First-principles data

Within r²SCAN, YScIn2N4 (P4mm) (-3% uniaxial strain along [001]) is found to have an energy difference ΔE with respect to the unstrained lattice of 9.581 meV atom⁻¹ and a uniaxial normal stress (compression negative) of -8.172 GPa. GaAl₂NP₂ (P3m1, no. 156) (+1% (0001) biaxial strain, out-of-plane dimension fixed) was studied in PET-OMAD-S (machine-learned potential), where its energy difference ΔE with respect to the unstrained lattice equals 2.346 meV atom⁻¹ and its average in-plane stress (σ_xx + σ_yy)/2 (tensile > 0) equals 2.185 GPa. Within GGA-PBEsol, CdAlSiN₃ (P2₁, no. 4) (ε_biax = +1.5% in the (100) plane) is found to have an energy difference ΔE with respect to the unstrained lattice of 5.753 meV atom⁻¹ and an average in-plane stress (σ_xx + σ_yy)/2 (tensile > 0) of 5.386 GPa. Within r²SCAN, the magnesium vanadium oxide Mg₃VO₄ (P2/c, no. 13) (ε_biax = -3.6% in the (100) plane) (remark: doubtful: two programs disagree under PBEsol) is found to have an energy difference ΔE with respect to the unstrained lattice of 30.76 meV atom⁻¹. Within GGA-PBEsol, wurtzite AlN (P63mc) (-2.4% biaxial strain in the (10-10) plane) is found to have an energy difference ΔE with respect to the unstrained lattice of 15.37 meV atom⁻¹ and an average in-plane stress (σ_xx + σ_yy)/2 (tensile > 0) of -9.835 GPa. enargite-type Cu₃PS₄ (ε_biax = +1.6% in the (001) plane) was studied in PET-MAD-S 1.6 (machine-learned potential), where its energy difference ΔE with respect to the unstrained lattice equals 4.254 meV atom⁻¹ and its average in-plane stress (σ_xx + σ_yy)/2 (tensile > 0) equals 2.476 GPa. AgCu2PS4 (Pmn21) (+2.4% uniaxial strain along [010], other dimensions held) was studied in r²SCAN, where its energy difference ΔE with respect to the unstrained lattice equals 3.563 meV atom⁻¹ and its uniaxial normal stress (compression negative) equals 2.528 GPa. Within GGA-PBEsol, the niobium cobalt silicide NbCoSi (F4̄3m, no. 216) (uniaxial strain ε = +1.5% along [111]) is found to have an energy difference ΔE with respect to the unstrained lattice of 2.666 meV atom⁻¹ and a uniaxial normal stress (compression negative) of 4.185 GPa. the barium hafnium selenide Ba₂HfSe₄ (I4/mmm, no. 139) (ε_biax = +1% in the (001) plane) was studied in mBEEF, where its energy difference ΔE with respect to the unstrained lattice equals 1.825 meV atom⁻¹ and its average in-plane stress (σ_xx + σ_yy)/2 (tensile > 0) equals 1.009 GPa. ordered CdS₀.₆Te₀.₄ (I4̄m2, no. 119) (uniaxial strain ε = -1.5% along [001]) was studied in rev-vdW-DF2, where its energy difference ΔE with respect to the unstrained lattice equals 0.443 meV atom⁻¹ and its uniaxial normal stress (compression negative) equals -0.283 GPa. Within DFT-LDA, ZnSiN₂ (I4̄2d, no. 122) (ε_biax = +3% in the (110) plane) is found to have an energy difference ΔE with respect to the unstrained lattice of 25.06 meV atom⁻¹ and an average in-plane stress (σ_xx + σ_yy)/2 (tensile > 0) of 12.93 GPa. Within r²SCAN, InGa₃Sb₃As (Pmm2, no. 25) (uniaxial [100] strain of +1.5%, laterally clamped) is found to have an energy difference ΔE with respect to the unstrained lattice of 1.951 meV atom⁻¹ and a uniaxial normal stress (compression negative) of 1.389 GPa. Within HSE, In4Al2PSb5 (P3m1) (-1.5% biaxial strain in the (0001) plane) is found to have an energy difference ΔE with respect to the unstrained lattice of 4.867 meV atom⁻¹ and an average in-plane stress (σ_xx + σ_yy)/2 (tensile > 0) of -1.688 GPa. the gallium aluminum nitride GaAl₂N₃ (P3m1, no. 156) (uniaxial strain ε = -2% along [0001]) was studied in r²SCAN, where its energy difference ΔE with respect to the unstrained lattice equals 5.896 meV atom⁻¹ and its uniaxial normal stress (compression negative) equals -8.623 GPa. chalcopyrite ZnGeSb₂ (I4̄2d, no. 122) (+3% (001) biaxial strain, out-of-plane dimension fixed) was studied in DFT-LDA, where its energy difference ΔE with respect to the unstrained lattice equals 17.84 meV atom⁻¹ and its average in-plane stress (σ_xx + σ_yy)/2 (tensile > 0) equals 3.278 GPa. the zirconium tin platinum sulfide ZrSnPtS₆ (P3m1, no. 156) (strained +2.25% in shear between [112̄0] and [11̄00]) was studied in rev-vdW-DF2, where its energy difference ΔE with respect to the unstrained lattice equals 1.928 meV atom⁻¹ and its shearing stress equals 1.283 GPa. the zinc lead fluoride ZnPbF₆ (R3̄, no. 148) (uniaxial strain ε = +2% along [11̄00]) was studied in r²SCAN, where its energy difference ΔE with respect to the unstrained lattice equals 0.495 meV atom⁻¹ and its uniaxial normal stress (compression negative) equals 0.559 GPa. Within MEAM (force field), Mn (R3̄m, no. 166) (ε_biax = +1% in the (0001) plane) is found to have an energy difference ΔE with respect to the unstrained lattice of 1.694 meV atom⁻¹ and an average in-plane stress (σ_xx + σ_yy)/2 (tensile > 0) of 2.116 GPa. Y₂H₂SeS₃ (Pm, no. 6) (uniaxial strain ε = -1.5% along [010]) was studied in optB88-vdW, where its energy difference ΔE with respect to the unstrained lattice equals 1.162 meV atom⁻¹ and its uniaxial normal stress (compression negative) equals -1.151 GPa. Within vdW-DF-cx, the silver thallium bismuth oxide Ag₃Tl₂BiO₆ (C2/m, no. 12) (ε_biax = -0.8% in the (100) plane) is found to have an energy difference ΔE with respect to the unstrained lattice of 0.397 meV atom⁻¹ and an average in-plane stress (σ_xx + σ_yy)/2 (tensile > 0) of -0.459 GPa. Within GGA-PBEsol, the barium strontium oxide Ba₂SrO₃ (Immm, no. 71) (uniaxial strain ε = +3% along [010]) is found to have an energy difference ΔE with respect to the unstrained lattice of 5.699 meV atom⁻¹ and a uniaxial normal stress (compression negative) of 2.989 GPa. InGa₂AlSb₂As₂ (Cm, no. 8) (uniaxial strain ε = -3% along [001]) was studied in SevenNet-0 (machine-learned potential), where its energy difference ΔE with respect to the unstrained lattice equals 4.112 meV atom⁻¹ and its uniaxial normal stress (compression negative) equals -1.512 GPa. Within BLYP, the scandium oxide ScO₂ (C2/m, no. 12) (uniaxial strain ε = -1.5% along [100]) is found to have an energy difference ΔE with respect to the unstrained lattice of 1.602 meV atom⁻¹ and a uniaxial normal stress (compression negative) of -3.046 GPa. chalcopyrite BeSiN2 (I-42d) (+2% biaxial strain in the (110) plane) was studied in GGA-PBEsol, where its energy difference ΔE with respect to the unstrained lattice equals 11.25 meV atom⁻¹ and its average in-plane stress (σ_xx + σ_yy)/2 (tensile > 0) equals 10.65 GPa.